Simulation summary

With HSE06, we obtain for ordered Cs<sub>0.2</sub>K<sub>0.4</sub>Rb<sub>0.4</sub>F (C2/m) (-1% axial strain in the [001] direction) a calculated VBM–CBM gap of 7.7 eV.

With DD-r2SCANH, we obtain for Sc<sub>4</sub>TiO<sub>8</sub> (C2/m) ((010) plane strained biaxially by +0.75%) a calculated VBM–CBM gap of 5.2 eV.